Simulation summary

Crystal & Space group & System & Theory & Result \\
\hline
MnFe2CoNi8 & Pmm2 & +1.6% biaxial strain in the (010) plane & PET-OMat-S (machine-learned potential) & strain-induced change in total energy 3.866 meV atom⁻¹; avg. in-plane stress (+ = tension) 3.367 GPa \\
NbWCo4 & F-43m & -2.25% uniaxial strain along [110] & MACE-MPA-0 (machine-learned potential) & strain-induced change in total energy 4.736 meV atom⁻¹; tension-positive uniaxial stress -5.471 GPa \\
CuAu-ordered Ga2PAs & - & +1.6% (001) biaxial strain & MACE-MPA-0 (machine-learned potential) & strain-induced change in total energy 4.113 meV atom⁻¹; avg. in-plane stress (+ = tension) 1.804 GPa \\
C & Fd-3m, no. 227 & -2% (001) biaxial strain & PBE+D3(BJ) & strain-induced change in total energy 17.20 meV atom⁻¹; avg. in-plane stress (+ = tension) -25.14 GPa \\
10H-ZnS & P6_3mc, no. 186 & [11-20] axis strained by +3%, remaining dimensions unchanged & PET-OMat-S (machine-learned potential) & strain-induced change in total energy 6.525 meV atom⁻¹; tension-positive uniaxial stress 3.320 GPa \\
gamma-Si3N4 & - & -0.5% (001) biaxial strain & PET-OMat-S (machine-learned potential) & strain-induced change in total energy 0.772 meV atom⁻¹; avg. in-plane stress (+ = tension) -2.959 GPa \\
BiSbTe2 & P3m1, no. 156 & +2.4% uniaxial strain parallel to [1-100] & LDA & strain-induced change in total energy 2.618 meV atom⁻¹; tension-positive uniaxial stress 1.071 GPa \\
PtPdSe4 & P21/c & -0.5% biaxial strain in the (001) plane & rev-vdW-DF2 & strain-induced change in total energy 0.445 meV atom⁻¹; avg. in-plane stress (+ = tension) -0.592 GPa \\
InGa3Se3S & P3m1 & -2% biaxial strain in the (0001) plane & PET-OMat-S+D3(BJ) (machine-learned potential) & strain-induced change in total energy 6.842 meV atom⁻¹; avg. in-plane stress (+ = tension) -2.268 GPa \\
Sn2ZnCdO6 & R3, no. 146 & under +4.5% shear between [11-20] and [0001] & PBE & strain-induced change in total energy 1.538 meV atom⁻¹; shear stress 0.850 GPa \\
Mn2STe & R-3m, no. 166 & +1.2% uniaxial strain parallel to [0001] & PET-OMat-S (machine-learned potential) & strain-induced change in total energy 0.865 meV atom⁻¹; tension-positive uniaxial stress 1.257 GPa \\
SnAgNi2 & Fm-3m, no. 225 & -1.5% uniaxial strain parallel to [111] & PET-MAD-S 1.6 (machine-learned potential) & strain-induced change in total energy 1.933 meV atom⁻¹; tension-positive uniaxial stress -2.914 GPa \\
Mo2W2S7Se & Cm, no. 8 & -0.5% uniaxial strain parallel to [001] & PBE+D3(BJ) & strain-induced change in total energy 0.353 meV atom⁻¹; tension-positive uniaxial stress -1.124 GPa \\
In4SbAs3 & P-43m, no. 215 & under +2.25% shear between [110] and [001] & GFN1-xTB (tight binding) & strain-induced change in total energy -5.965 meV atom⁻¹; shear stress 0.280 GPa \\
NaAlTe2 & I4/mcm & +1.5% uniaxial strain along [100] & SCAN & strain-induced change in total energy -0.015 meV atom⁻¹; tension-positive uniaxial stress -0.130 GPa \\
In4Se3S & P3m1, no. 156 & under +6.75% shear between [11-20] and [0001] & r2SCAN+D3(BJ) & strain-induced change in total energy 3.027 meV atom⁻¹; shear stress 0.415 GPa \\
orthorhombic tridymite (SiO2) & C222_1, no. 20 & +1% (001) biaxial strain & Tersoff (force field) & strain-induced change in total energy 1.394 meV atom⁻¹; avg. in-plane stress (+ = tension) 1.391 GPa \\
Ga2InScO6 & R3, no. 146 & +0.75% (0001) biaxial strain & SevenNet-0+D3(BJ) (machine-learned potential) & strain-induced change in total energy 1.298 meV atom⁻¹; avg. in-plane stress (+ = tension) 2.493 GPa \\
NbHf2TiO8 & Cmmm, no. 65 & +1.6% (001) biaxial strain & MACE-MPA-0 (machine-learned potential) & strain-induced change in total energy 5.257 meV atom⁻¹; avg. in-plane stress (+ = tension) 4.335 GPa \\
WNbTa2C4 & P-6m2, no. 187 & -3% biaxial strain parallel to (0001), zero out-of-plane strain & MACE-MPA-0 (machine-learned potential) & strain-induced change in total energy 54.89 meV atom⁻¹; avg. in-plane stress (+ = tension) -29.15 GPa \\
Nb2Ta2TiN5 & C2/m, no. 12 & +1% biaxial strain parallel to (001), zero out-of-plane strain & SevenNet-l3i5 (machine-learned potential) & strain-induced change in total energy 4.475 meV atom⁻¹; avg. in-plane stress (+ = tension) 6.587 GPa \\
W3GeSi5 & Imm2, no. 44 & under +1.5% shear between [100] and [001] & PBE & strain-induced change in total energy 1.877 meV atom⁻¹; shear stress 2.858 GPa \\
InGa2ScN4 & P3m1 & -0.5% uniaxial strain along [0001] & PBEsol & strain-induced change in total energy 0.214 meV atom⁻¹; tension-positive uniaxial stress -1.090 GPa \\
LuCsS2 & P6_3/mmc, no. 194 & +1.5% (0001) biaxial strain & PET-OMAD-S+D3(BJ) (machine-learned potential) & strain-induced change in total energy 2.903 meV atom⁻¹; avg. in-plane stress (+ = tension) 1.117 GPa \\
Al2Ni & C2/m, no. 12 & -1.5% (001) biaxial strain & EAM (force field) & strain-induced change in total energy 3.859 meV atom⁻¹; avg. in-plane stress (+ = tension) -2.690 GPa \\
4H-Ge & P6_3/mmc, no. 194 & -4.5% biaxial strain parallel to (0001), zero out-of-plane strain & PET-OMAD-S (machine-learned potential) & strain-induced change in total energy 52.11 meV atom⁻¹; avg. in-plane stress (+ = tension) -8.992 GPa \\
TiNbMo2 & Imm2 & -1.5% biaxial strain in the (001) plane & SevenNet-0 (machine-learned potential) & strain-induced change in total energy 4.250 meV atom⁻¹; avg. in-plane stress (+ = tension) -2.752 GPa \\
Sn2PtS4Se2 & - & sheet, +1.6% biaxial strain in its plane & r2SCAN & strain-induced change in total energy 6.079 meV atom⁻¹; average in-plane stress (tensile positive) 1.502 N/m \\
Ni4SiGe3 & Cm, no. 8 & -2.4% uniaxial strain parallel to [100] & PET-OMat-S (machine-learned potential) & strain-induced change in total energy 3.363 meV atom⁻¹; tension-positive uniaxial stress -3.415 GPa \\
Nb4TaN5 & P-6m2, no. 187 & +2.4% biaxial strain parallel to (11-20), zero out-of-plane strain & MACE-MPA-0 (machine-learned potential) & strain-induced change in total energy 34.69 meV atom⁻¹; avg. in-plane stress (+ = tension) 19.68 GPa \\
As2Se3 & C2/m, no. 12 & +3% (100) biaxial strain & MACE-MPA-0+D3(BJ) (machine-learned potential) & strain-induced change in total energy 8.782 meV atom⁻¹; avg. in-plane stress (+ = tension) 1.835 GPa \\
zinc-blende CdTe & F-43m & +2.4% biaxial strain in the (001) plane, other dimensions held & bond-order (force field) & strain-induced change in total energy 9.517 meV atom⁻¹; avg. in-plane stress (+ = tension) 1.776 GPa \\